## Cu3In (C2/m), Al substituting for In, 1 in 8
PBEsol results
energy of substitution: -0.78 eV

## Ruddlesden-Popper Fe2O6Sr3 (I4/mmm), cadmium dopant on an iron site (CdFe), 1 in 8
vdW-DF2 results
remark: not the ground state; doubtful: it includes the strain energy of another functional's geometry
energy of substitution: 1.42 eV

## monoclinic As2In6NP3 (Pm), tin dopant on an indium site (SnIn) (site 2 of 6), 1 in 12
MACE-MPA-0 (machine-learned potential) results
energy of substitution: 0.38 eV

## D019 SnTi3, niobium dopant on a tin site (NbSn), 1 in 6
r2SCAN results
energy of substitution: 1.88 eV